Computed values

compound, symmetry, system, theory, remark, result
clean MgO(100), -, "N atom (bonded to C and W, and to Mg of the surface) of intact adsorbed W(NtBu)2(NMe2)2, adsorption density 0.57 nm⁻²", HSE06 ΔSCF on r2SCAN+rVV10 geometries, "its lab check passed, but had no case like this", "N 1s core-level binding energy (CLBE, from the surface's pre-adsorption vacuum level, aligned to one measured peak) 402.02 eV"
"H-transfer step from adsorbed CHCCHCCHO to the Rh(100) surface, CHCCHCCHO* → CHCCHCCO* + H*", -, -, rev-vdW-DF2, this method missed its lab check, activation barrier relative to the adsorbed reactant 0.88 eV
the gas-phase dissociative electron attachment e⁻ + ScPhCl2 → ScPhCl + Cl⁻, -, -, B2GP-PLYP-D3(BJ)//ωB97X-D3(BJ), not checked against measurements, thermodynamic energy threshold E_thr at 0 K 1.80 eV
monoclinic HfO2, P21/c, "N on O's site next to Ta on Hf's site, on the O site with 4 Hf neighbours at a mean 2.20 Å, net spin 0 μB at charge 0 and 1 μB at charge -1", HISS, the host also self-traps holes; such values missed their lab check, "Eem^vert (h⁺ capture, initial q = -1) 4.65 eV; E_abs for hole photoemission to the valence band from q = 0 (vertical) 6.52 eV"
silicon carbodiimide nitride, Aea2, W in an interstitial position (W_i), DD-RSH-CAM, "a lower state may be missing; spin-orbit coupling matters here, and is left out; less sure for a partly filled d or f shell; the carriers may be the host's own; a charge may not be stable; this method missed its lab check", (4+/3+) charge transition level above the VBM 0.80 eV; (4+/3+) charge transition level below the CBM 6.66 eV; (3+/2+) charge transition level above the VBM 1.30 eV; (3+/2+) charge transition level below the CBM 6.16 eV; (-/3-) charge transition level above the VBM 6.18 eV; (-/3-) charge transition level below the CBM 1.28 eV
germanium, -, "complex of substitutional P and substitutional Sb (P_Ge–Sb_Ge), total magnetic moment 1 μB for q = +1 and 0 μB for q = 0", DD-r2SCAN, one charge is never the lowest (negative U); it has rearranged away from the named sites; the pair isn't bound at some charges; one vibration describes it poorly; from an extrapolated curve; such values missed their lab check, "HR factor, q = +1, starting at the q = 0 geometry 43; HR factor, q = 0, starting at the q = +1 geometry 22"
nitrided SiO2 on 4H-SiC(11-20), -, N atom (bonded to 3 Si at 1.75 to 1.77 Å; 3.6 Å from the defect's centre; 0.9 Å into the 4H-SiC from the interface) at interstitial H (charge -1; 3.8 Å into the 4H-SiC from the interface) in a stack, HSE06 ΔSCF, atoms' shifts narrowly missed their lab check; one small model of the interface, ΔEB(N 1s) relative to the same atom in the defect-free system -0.49 eV
first-order saddle point on the gas-phase ligand-exchange pathway from TiF4 + SnCl4 to TiClF3 + SnCl3F, -, "singlet pathway, elementary step 1 of 2", ωB97X-D3(BJ), -, Sn–F separation for the bond created by the reaction 2.06 Å; Mayer bond order (MBO) of the Sn–F bond created during the reaction 0.42
zinc oxide, -, "complex of a N-for-O substitution and a Si-for-Zn substitution (N_O–Si_Zn), charge +1, Cs symmetry, local vibrational mode: the 4th highest of 10", r²SCAN, "its lab check passed, but had no case like this", Δω_harm (²⁸Si→³⁰Si at defect Si) -2.5 cm⁻¹; Δω_harm (¹⁴N → ¹⁵N at the defect N) -2.0 cm⁻¹
Ti2Ni-type Mg2Pd, -, at the r2SCAN equilibrium geometry, r2SCAN + Boltzmann transport with a constant relaxation time, this method missed its lab check on Hall coefficients for a constant mean free path, "ordinary Hall effect (OHE) coefficient at 295 K (weak field, negative for electrons) -2.47 ×10⁻¹⁰ m³/C"
the reaction SiH2I2* → SiHI2* + H* on Co/Si-terminated CoSi(100) precovered with 4.3 PF3 per nm², -, 1.17 nm² cell, rev-vdW-DF2, not checked against measurements, reaction energy at infinite separation of the adsorbed species -0.04 eV
4H-silicon carbide, -, "complex of antisite C on the Si sublattice and a S-for-C substitution (C_Si–S_C), 4H polytype, charge +1, spin 1/2, on the hexagonal site of C and the quasi-cubic site of Si, about Cs symmetry, nucleus: C with 4 Si at 1.87 to 1.90 Å, 4.34 Å from the atom with the most spin, mean of 2 alike", HSE06, -, A_iso(¹³C) 15.7 MHz; dipolar ¹³C hyperfine coupling constant T (A∥ = a_iso + 2T) 1.33 MHz; N↑ − N↓ in the atom's Voronoi cell 0.014 electrons; net s-electron spin within the atom's projector augmented-wave sphere 0.003 electrons; Np↑ − Np↓ in the atom's PAW sphere 0.006 electrons
titanium disilicide, Cmcm, Al-for-Ti substitution (Al_Ti), r²SCAN, -, Bader charge on Al 2.09 e; atomic magnetic moment of aluminum 0 Bohr magnetons; Ω_rel 2.6 Å^3; d_min(Al-Si) 2.58 Å; d_min(Al-Ti) 3.25 Å
cobalt, P6_3/mmc, "P bound to a monovacancy, ferromagnetic state, P–Co coordination number 12", RPBE, -, lowest of the three local vibrational mode energies of P (host atoms fixed) 21 meV; second-lowest of the three local vibrational mode energies of P (host atoms fixed) 21 meV; highest of the three localised-mode energies of phosphorus (frozen host) 22 meV
a free-standing (-111) film of 5 cation layers cut from monoclinic (P21/c) Hf0.5Zr0.5O2, -, "Hf and Zr in alternate planes, with 4 × (O replaced by NH) on each face per 44 Å² cell", LDA on r2SCAN+rVV10 geometries, not checked against measurements; sensitive to the arrangement of H, vacuum-level difference ΔE_vac between the two sides (absolute value) 0.02 eV
low-cristobalite SiO2(101) carrying 4.9 single (Q³) SiOH groups per 100 Å², -, "reaction La-O-H* + Sn(NMe2)4 → La-O-Sn(NMe2)3* + HNMe2 (next cycle's ligand exchange; following O-H* + LaCp3 → O-La(C5H5)2* + CpH and then O-La(C5H5)2* + H2O → O-La(C5H5)(OH)* + CpH and then O-La(C5H5)(OH)* + H2O → O-La(OH)2* + CpH; the grafted La is bonded to two O and two OH of the surface), 1.63 nm² surface cell", r2SCAN+rVV10, the reference surface relaxed to a lower form; the starting fragment isn't quite the equation's; charges from the smooth valence density, Bader charge on the reacting O atom in the transition state -1.32 e; Bader charge on the reacting H atom in the transition state 0.59 e; Bader charge on the reacting Sn atom in the transition state 2.05 e; Bader charge on the reacting N atom in the transition state -1.26 e